Simulation summary

RPBE + harmonic transition-state theory on rescaled r²SCAN geometries and vibrations gives C migration by the interstitial mechanism in RuO2 (space group P42/mnm) (in the fastest direction, along [001]) (remark: not checked against measurements; run without spin, though r2SCAN would give the crystal moments; one hop wasn't confirmed by a DFT saddle, so a barrier may be higher; most of the impurity would be trapped at vacancies, so a measured diffusivity would be lower) a log₁₀ D (D in m²/s) at 100 °C of -18.5, a log₁₀ D (D in m²/s) at 400 °C of -13.4, a log₁₀ D (D in m²/s) at 800 °C of -11.0, an apparent activation energy of the diffusion coefficient at 400 °C of 0.86 eV and a log₁₀ of the diffusivity prefactor in m²/s at 400 °C of -7.0.
PBEsol + harmonic transition-state theory on rescaled r²SCAN geometries and vibrations gives bromine diffusing interstitially in platinum dialuminide (space group No. 225) (at the energy minimum Br displaces one Pt atom and sits on its lattice site) (remark: not checked against measurements; the lowest interstitial has a host atom off its site, which may take a high barrier to reach; in the undisturbed crystal it would dissolve less, bind to vacancies much more strongly and perhaps move faster; one saddle of the network is mostly a move of host atoms, with an assumed prefactor; reaching this path from the most stable site may cost more) a log₁₀ D (D in m²/s) at 100 °C of -40.7, a log₁₀ D (D in m²/s) at 400 °C of -25.5, a log₁₀ D (D in m²/s) at 800 °C of -18.5, an apparent activation energy of the diffusion coefficient at 400 °C of 2.52 eV and a log₁₀ of the diffusivity prefactor in m²/s at 400 °C of -6.6.